First-principles data

ZnO, substitutional Ag impurity at the Zn site (AgZn), charge 0, spin 1/2, about C3v symmetry, nucleus: Zn with 4 O at 1.95 to 1.98 Å, 3.23 Å from the atom with the most spin, mean of 3 alike / PBEsol on HSE06 geometries / eQV_zz/h (⁶⁷Zn): 2.64 MHz / spin density integrated over the atom's Voronoi cell: 0.008 electrons
monoclinic InGaZnO4 (P2/m, monoclinic), substitutional N impurity at the O site next to an In monovacancy (NO–VIn), Ga and Zn ordered in rows, charge 0, spin 1, on the In site with 6 O at a mean 2.19 Å and the O site with 1 Ga and 3 In at a mean 2.15 Å, about C1 symmetry, nucleus: Zn with 4 O at 1.94 to 2.19 Å and 1 N at 2.13 Å, 2.13 Å from the atom with the most spin / HSE06 / eQV_zz/h (⁶⁷Zn): 12.2 MHz / quadrupole asymmetry parameter: 0.16 / spin density integrated over the atom's Voronoi cell: 0.054 electrons / s contribution to the site's PAW-sphere spin magnetisation: 0.012 electrons / p-orbital spin population in the atom's PAW sphere: 0.019 electrons / Nd↑ − Nd↓ in the atom's PAW sphere: 0.018 electrons